Calculated properties

crystal & system & theory & remark & shortest hydrogen bond (O-H···F, from the surface's H to the acceptor) [Å] & largest change in Xe-F bond length on adsorption [Å] \\
\hline
XeF2 adsorbed on the α-cristobalite SiO2 (101) surface with 2.4 OSiMe3 nm⁻² and 2.4 OH nm⁻² & not dissociated, surface concentration 0.61E14 cm-2 & r²SCAN+rVV10 & distant slab atoms move, so it may depend on the cell's size; one of several forms of this termination; at best metastable, as a reacted form is lower in r2SCAN+rVV10 & 1.71 & 0.051 \\